Computed values

| Compound | Functional | Ideal work of separation (W<sub>sep</sub>) [J m⁻²] | Minimum interfacial distance [Å] | Contact potential difference (CPD) [eV] |
|---|---|---|---|---|
| cubic SrPd<sub>2</sub> (111)/α-Al (111) | r²SCAN+rVV10 | 2.25 | 2.49 | -1.26 |